amorphous Ga-Zn oxide (Ga:Zn = 2:1), Ga atom (with a share of the trapped electrons; neighbours O at 1.87, 1.92 and 1.93 Å; nearest metal Ga at 2.52 Å; 1.55 Å from the defect) at an O vacancy (charge 0; the missing O was bonded to 2 Ga and 1 Zn; nearest metals Ga at 1.5 Å, Ga at 1.6 Å, Zn at 2.4 Å, Zn at 3.1 Å and Ga at 3.2 Å) / LAK on r²SCAN geometries (remark: such values missed their lab check; a learned potential made the glass) / nuclear quadrupole coupling constant C_Q of ⁷¹Ga -19.1 MHz / quadrupole asymmetry parameter η 0.72
amorphous In-Ga-O with In:Ga = 1:5, Ga atom (bonded to 4 O; 3.89 Å from the defect) at an O vacancy (charge 0; the missing O was bonded to 1 In and 2 Ga; nearest metals Ga at 1.4 Å, In at 1.7 Å, Ga at 2.6 Å, Ga at 3.5 Å and Ga at 3.5 Å) / r²SCAN (remark: such values missed their lab check; a learned potential made the glass; includes a lasting rearrangement of the glass; the sign means little, as η is near 1) / nuclear quadrupole coupling constant C_Q of ⁷¹Ga 14.3 MHz / quadrupole asymmetry parameter η 0.90
Ga2O3 (amorphous), Ga atom (bonded to 5 O; 3.36 Å from the defect) at interstitial H (charge -1; as H on metal; nearest metals Ga at 1.5 Å, Ga at 2.5 Å, Ga at 2.8 Å, Ga at 3.2 Å and Ga at 3.4 Å) / r²SCAN (remark: such values missed their lab check; a learned potential made the glass; usually not the lowest form at this charge) / nuclear quadrupole coupling constant C_Q of ⁷¹Ga -28.3 MHz / quadrupole asymmetry parameter η 0.62
amorphous Ga-Zn-O with Ga:Zn = 5:1, Ga atom (bonded to 4 O; to 5 O without the defect; 3.87 Å from the defect) at an O vacancy holding one H (charge -1; as H on metal; the missing O was bonded to 3 Ga; nearest metals Ga at 1.9 Å, Ga at 2.0 Å, Ga at 2.5 Å, Ga at 2.9 Å and Zn at 3.0 Å) / r²SCAN (remark: such values missed their lab check; a learned potential made the glass; metals trap two of the electrons; includes a lasting rearrangement of the glass) / nuclear quadrupole coupling constant C_Q of ⁷¹Ga 22.6 MHz / quadrupole asymmetry parameter η 0.60
a-In–Ga–Zn–O with cation ratio In:Ga:Zn = 2:3:1, Ga atom (bonded to 5 O; 3.73 Å from the defect) at an O vacancy holding one H (charge -1; as H on metal; the missing O was bonded to 2 In, 1 Ga and 1 Zn; nearest metals In at 1.7 Å, Zn at 2.2 Å, Ga at 2.3 Å, In at 3.1 Å and Ga at 3.4 Å) / r²SCAN (remark: such values missed their lab check; a learned potential made the glass; it may ionize in a larger cell; metals trap two of the electrons, and in HSE06 such forms are almost never as stable as charge +1) / nuclear quadrupole coupling constant C_Q of ⁷¹Ga 12.9 MHz / quadrupole asymmetry parameter η 0.57
amorphous In-Ga oxide (In:Ga = 1:1), Ga atom (bonded to 5 O at 1.86 to 2.17 Å), defect-free, quenched sample 8 / HSE06 on r²SCAN geometries (remark: such values missed their lab check; a learned potential made the glass) / nuclear quadrupole coupling constant C_Q of ⁷¹Ga -15.5 MHz
a-In–Ga–Zn–O with cation ratio In:Ga:Zn = 1:4:1, Ga atom (bonded to 5 O; 3.64 Å from the defect) (the higher in coupling of 2 such) at interstitial H (charge +1; as a hydroxyl; nearest metals Ga at 2.4 Å, Ga at 2.4 Å, Ga at 2.8 Å, Zn at 2.9 Å and Ga at 3.0 Å) / HSE06 on r²SCAN geometries (remark: such values missed their lab check; a learned potential made the glass) / nuclear quadrupole coupling constant C_Q of ⁷¹Ga -7.8 MHz
amorphous In-Ga-O with In:Ga = 1:2, Ga atom (bonded to 5 O; to 4 O without the defect; 3.61 Å from the defect) at interstitial H (charge -1; as H on metal; nearest metals In at 1.8 Å, In at 2.0 Å, Ga at 2.7 Å, Ga at 2.9 Å and Ga at 3.0 Å) / HSE06 on r²SCAN geometries (remark: such values missed their lab check; a learned potential made the glass; usually not the lowest form at this charge) / nuclear quadrupole coupling constant C_Q of ⁷¹Ga -10.0 MHz
amorphous In-Ga-O with In:Ga = 2:1, Ga atom (bonded to 4 O; 3.80 Å from the defect) at interstitial H (charge -1; as a hydroxyl; nearest metals In at 2.4 Å, In at 2.5 Å, In at 2.5 Å, In at 2.9 Å and Ga at 3.2 Å) / HSE06 on r²SCAN geometries (remark: such values missed their lab check; a learned potential made the glass; it may ionize in a larger cell; metals trap two of the electrons, and in HSE06 such forms are almost never as stable as charge +1; includes a lasting rearrangement of the glass) / nuclear quadrupole coupling constant C_Q of ⁷¹Ga 4.3 MHz
amorphous Ga-Zn-O with Ga:Zn = 1:1, Ga atom (bonded to 4 O; to 5 O without the defect; 2.56 Å from the defect) at an O vacancy (charge +2; the missing O was bonded to 2 Ga and 2 Zn; nearest metals Ga at 2.2 Å, Zn at 2.4 Å, Zn at 2.5 Å, Ga at 2.6 Å and Ga at 3.2 Å) / r²SCAN (remark: such values missed their lab check; a learned potential made the glass) / nuclear quadrupole coupling constant C_Q of ⁷¹Ga 15.6 MHz / quadrupole asymmetry parameter η 0.71
a-In–Ga–Zn–O with cation ratio In:Ga:Zn = 3:2:1, Ga atom (bonded to 4 O at 1.85 to 1.90 Å), pristine structure from quench run 3 / HSE06 on r²SCAN geometries (remark: such values missed their lab check; a learned potential made the glass) / nuclear quadrupole coupling constant C_Q of ⁷¹Ga 10.9 MHz
a-In–Ga–Zn–O with cation ratio In:Ga:Zn = 1:3:2, Ga atom (bonded to 4 O; 3.49 Å from the defect) at interstitial H (charge -1; as H on metal; nearest metals Ga at 1.8 Å, Zn at 1.8 Å, Zn at 2.8 Å, In at 2.9 Å and Ga at 3.1 Å) / HSE06 on r²SCAN geometries (remark: such values missed their lab check; a learned potential made the glass; usually not the lowest form at this charge) / nuclear quadrupole coupling constant C_Q of ⁷¹Ga -15.6 MHz
a-In–Ga–Zn–O with cation ratio In:Ga:Zn = 1:3:6, Ga atom (bonded to 4 O; 3.79 Å from the defect) at interstitial H (charge -1; as H on metal; nearest metals Zn at 1.6 Å, Zn at 1.7 Å, Zn at 2.9 Å, Zn at 3.1 Å and Zn at 3.2 Å) / r²SCAN (remark: such values missed their lab check; a learned potential made the glass; usually not the lowest form at this charge; includes a lasting rearrangement of the glass) / nuclear quadrupole coupling constant C_Q of ⁷¹Ga 18.3 MHz / quadrupole asymmetry parameter η 0.83
a-In–Ga–Zn–O with cation ratio In:Ga:Zn = 2:1:3, Ga atom (bonded to 4 O; 2.68 Å from the defect) at an O vacancy holding two H (charge +2; as one H on metal and a hydroxyl; the missing O was bonded to 1 Ga and 3 Zn; nearest metals Zn at 1.9 Å, Zn at 2.0 Å, Zn at 2.3 Å, Ga at 3.1 Å and Zn at 3.4 Å) / LAK on r²SCAN geometries (remark: such values missed their lab check; a learned potential made the glass) / nuclear quadrupole coupling constant C_Q of ⁷¹Ga 11.5 MHz
amorphous Ga-Zn-O with Ga:Zn = 1:2, Ga atom (bonded to 5 O at 1.83 to 2.28 Å), pristine structure from quench run 6 / HSE06 on r²SCAN geometries (remark: such values missed their lab check; a learned potential made the glass; the sign means little, as η is near 1) / nuclear quadrupole coupling constant C_Q of ⁷¹Ga 29.5 MHz
InGaZnO4 quenched into the amorphous state at 3 K ps⁻¹, Ga atom (bonded to 4 O; 3.67 Å from the defect) at an O vacancy (charge +2; the missing O was bonded to 1 In, 1 Ga and 1 Zn; nearest metals In at 2.1 Å, Ga at 2.4 Å, Zn at 2.7 Å, Ga at 3.6 Å and Ga at 3.7 Å) / HSE06 on r²SCAN geometries (remark: such values missed their lab check; a learned potential made the glass; includes a lasting rearrangement of the glass; the sign means little, as η is near 1) / nuclear quadrupole coupling constant C_Q of ⁷¹Ga -20.2 MHz
amorphous Ga-Zn-O with Ga:Zn = 1:5, Ga atom (bonded to 4 O at 1.82 to 1.90 Å), pristine structure from quench run 7 / r²SCAN (remark: such values missed their lab check; a learned potential made the glass) / nuclear quadrupole coupling constant C_Q of ⁷¹Ga 6.8 MHz / quadrupole asymmetry parameter η 0.71
amorphous In-Ga-Zn oxide (In:Ga:Zn = 2:1:1), Ga atom (with a share of the trapped electrons; neighbours O at 1.86, 1.91 and 1.91 Å; nearest metal Ga at 2.41 Å; 1.0 Å from the defect) at an O vacancy with one H 2.2 Å away (charge -1; as H on metal; the missing O was bonded to 1 In and 2 Ga; the metals nearest to the vacant site are Ga at 1.0 Å, Ga at 1.8 Å, In at 2.7 Å, In at 3.0 Å and Zn at 3.4 Å) / r²SCAN (remark: such values missed their lab check; a learned potential made the glass; metals trap two of the electrons, and in HSE06 such forms are almost never as stable as charge +1; the sign means little, as η is near 1) / nuclear quadrupole coupling constant C_Q of ⁷¹Ga 26.7 MHz / quadrupole asymmetry parameter η 0.98